Calculations on LaRuIn (P-62m) with PET-OMAD-S (machine-learned potential) yield a bulk modulus of 94 GPa. With r2SCAN meta-GGA, we obtain for a Na₃GaI₄(100) slab (I4/mmm) (6.4 Å film) an ionization energy of 5.21 eV. Calculations on Au substituting for Pb (6-fold site) in PbS (P21/m) (1 in 16) with r2SCAN+rVV10 yield a substitution energy of 2.15 eV. With GGA-PBEsol, we obtain for a TlHClBr(010) slab (Cm) (12.5 Å film) an ionization energy of 6.03 eV. With PBEsol+SOC, we obtain for a BaPdAs(112̄0) slab (P6̄m2) (8.6 Å film) a work function of 3.35 eV. With DFT-LDA, we obtain for Sn substituting for Mg in Mg2In9Ga (P4/mmm) (1 in 4) (remark: doubtful: it includes the strain energy of another functional's geometry) a substitution energy of 0.40 eV. Calculations on a neutral Sr interstitial in SrPb₂F₆ (Immm) (36-atom cell) with DD-RSH-CAM yield a theoretical widest gap near the Fermi level of 3.625 eV and a theoretical gap between filled and empty levels of 3.414 eV. With GGA-PBEsol, we obtain for Zr₂Ir₂GaAl (Amm2) (remark: doubtful: it relaxed to a cell whose proportions differ from the given one's by over 8%) a density of states within about 0.4 eV of the Fermi level of 0.627 states/eV per atom. With HSE12, we obtain for a FeAl₆Ge₂(101̄0) slab (P6̄2m) (5.8 Å film) a theoretical band gap of 0.00 eV. Calculations on neutral antisite Hf on the Ga sublattice (next to 4 Ga, 2 Hf and 6 Ti) in HfTi₅Ga₆ (Immm) (36-atom cell) with r2SCAN+SOC yield a density of states within about 0.4 eV of the Fermi level of 0.710 states/eV per atom. With vdW-DF-C09, we obtain for Pb at the Ir position in double perovskite Ba₂LuIrO₆ (1 in 4) a density of states within about 0.4 eV of the Fermi level of 0.354 states/eV per atom, a spin polarisation near the Fermi level of -25.82 %, a net spin moment of the cell of 5.95 μB and a largest spin moment on one atom of 0.990 μB. With TM, we obtain for Hf at the Sc position in Cs₂ScCl₅ (P4/mmm) (1 in 4) a theoretical widest gap near the Fermi level of 3.644 eV and a theoretical gap between filled and empty levels of 0.000 eV. With GGA-PBEsol, we obtain for a Ti₂Co₂Pd(101) slab (P4/mbm) (7.9 Å film) a work function of 4.00 eV. Calculations on a HfFeGe(001) slab (I4/mmm) (13.1 Å film) with BEEF-vdW yield a work function of 3.64 eV. With GGA-PBEsol, we obtain for a (110) film of MnAu2Zn (about 9 Å thick, with Pt for the outermost Au) a work function of 4.78 eV. Calculations on As at the P position (site 2 of 4) in SrP₃ (C2/m) (1 in 24) with r2SCAN meta-GGA yield a lattice constant a of 11.56 Å, a lattice constant b of 7.473 Å, a lattice constant c of 8.616 Å, a mean distance from the doped site to its 3 nearest neighbours of 2.332 Å and a change in volume per atom of 0.616 %. With r2SCAN meta-GGA, we obtain for Cd at the Ga position in MgGaAlO₄ (C2/m) (1 in 6) a net spin moment of the cell of 1 μB and a largest spin moment on one atom of 0.262 μB. Calculations on Ti₄TaAl₅ (P2/m) with r2SCAN+SOC yield a theoretical band gap of 0.00 eV. With EAM (force field), we obtain for a Ni₄Al(001) slab (Imma) (11.9 Å film) a surface energy of 1.81 J/m². Calculations on LaPt₂PdSi₂ (P3̄m1) with PBEsol+DMFT yield a largest lasting moment of a d shell in the paramagnet of 0.023 μB, a largest instantaneous moment of a d shell of 0.754 μB and a mass enhancement of the quasiparticles of 1.006. With LDA+U, we obtain for a nanosheet of NpO₂F₂ (R3̄m) (3 layers) (remark: doubtful) a work function of 7.74 eV. With BEEF-vdW, we obtain for Zn at the Ni position in Ni₂AuSn₄ (R3̄m) (1 in 8) (remark: doubtful) a substitution energy of 0.80 eV. With PBEsol+D3(BJ), we obtain for BaCaAg2As2 (P-3m1) an elastic constant C33 of 69.96 GPa, an elastic constant C44 of 39.48 GPa and a Poisson's ratio (Hill average) of 0.247. With HSEsol, we obtain for an AuGa(101̄0) slab (P6₃/mmc) (10.0 Å film) a density of states within about 0.2 eV of the Fermi level of 0.377 states/eV per atom. Calculations on a nanosheet of FeCoPI (Pmm2) (1 layer) with r2SCAN+rVV10 yield a formation energy of 0.22 eV per atom. Calculations on Hf₅Sn₃B₄N₄ (Cm) with MS0 yield a theoretical band gap of 0.00 eV. Calculations on P at the N position (7-fold site) in Li₄Sr₃Si₂N₆ (C2/m) (1 in 18) with r2SCAN meta-GGA yield a lattice constant a of 6.201 Å, a lattice constant b of 9.771 Å, a lattice constant c of 6.298 Å, a mean distance from the doped site to its nearest neighbour of 2.183 Å and a change in volume per atom of 4.399 %. Calculations on Mo at the Ru position in Ru₂CoNi₂Al₅ (P4/mmm) (1 in 8) with r2SCAN+rVV10 yield a density of states within about 0.4 eV of the Fermi level of 0.405 states/eV per atom, a spin polarisation near the Fermi level of 8.73 % and a net spin moment of the cell of 4.441 μB. With r2SCAN meta-GGA, we obtain for Pt substituting for Si in Si2N2O (Cmc21) (1 in 16) (remark: doubtful: the cell isn't fully relaxed) a theoretical widest gap near the Fermi level of 2.662 eV and a theoretical gap between filled and empty levels of 0.878 eV. With HSE06 hybrid DFT, we obtain for Mo at the Si position (12-fold site) in TiSi₂ (C2/c) (1 in 20) (remark: doubtful: it includes the strain energy of another functional's geometry) a substitution energy of 1.29 eV. Calculations on Cd at the Al position in TaCu₂Al (P4mm) (1 in 8) with optPBE-vdW yield a density of states within about 0.4 eV of the Fermi level of 0.425 states/eV per atom. With PET-OMat-S (machine-learned potential), we obtain for Ti₃Rh₃Pt₃CuPd₂ (P1̄) a bulk modulus of 209 GPa.